Calculated properties

hybrid DFT (HSE06) predicts that the B_i defect in diamond (carbon) has a minimum B–C interatomic distance in charge state +1 of 1.32 Å.
hybrid DFT (HSE06) predicts that the B_Si defect in 4H-carborundum (substitutional site 2b, coordination number 4 with C ligands, mean bond length at the site 1.89 Å) has a minimum B–C interatomic distance in charge state 0 of 1.74 Å and an off-center displacement of B (charge state 0) of 0.03 Å.